First-principles data

Crystal	Symmetry	Case	Functional	Result
AlZrHf5As2	Amm2	-	DFT-LDA	mean density of states in a window of roughly ±0.4 eV centred on EF 0.425 states/eV per atom
ordered Hf0.25Ti0.75N	C2/m	-	HSE12	mean density of states in a window of roughly ±0.4 eV centred on EF 0.309 states/eV per atom
Heusler Co2MnGa	Fm-3m	Ge substituting for Ga, 1 in 8	DFT (PBEsol)	mean density of states in a window of roughly ±0.4 eV centred on EF 0.641 states/eV per atom; spin polarisation of the electronic states near the Fermi level 61.20 %; M_tot per cell 33.47 μ_B; largest local spin magnetic moment μ_spin 2.747 μ_B
Y5Ni2Te	Fmmm	Br substituting for Te, 1 in 4	SOGGA	mean density of states in a window of roughly ±0.4 eV centred on EF 1.003 states/eV per atom
Al5CoNb	P4/mmm	-	DFT-LDA	mean density of states in a window of roughly ±0.4 eV centred on EF 0.508 states/eV per atom
La2Ir3NiP4	P-4m2	neutral Ir vacancy (5-fold site), 40-atom cell	r²SCAN+SOC	mean density of states in a window of roughly ±0.4 eV centred on EF 0.463 states/eV per atom
PtNb8	Fmmm	-	DFT (PBEsol)	mean density of states in a window of roughly ±0.4 eV centred on EF 0.882 states/eV per atom
ZnPd2Y3	P4/mmm	Li_Pd, 1 out of 8	r2SCAN meta-GGA	mean density of states in a window of roughly ±0.4 eV centred on EF 0.640 states/eV per atom
CaYNi2As2	P-3m1	Sb substituting for As, 25% Sb	vdW-DF3-opt1	mean density of states in a window of roughly ±0.4 eV centred on EF 0.637 states/eV per atom
HfNi2Si2	I4/mmm	Ga substituting for Ni, 1 in 10	HSE06 hybrid DFT	mean density of states in a window of roughly ±0.4 eV centred on EF 0.286 states/eV per atom
Zn6Mg6Ca	P6/mmm	Pb_Mg (15-fold site), 1 out of 18	HSE06 hybrid DFT	mean density of states in a window of roughly ±0.4 eV centred on EF 0.293 states/eV per atom
InNi4U	F-43m	-	HSEsol	mean density of states in a window of roughly ±0.4 eV centred on EF 0.587 states/eV per atom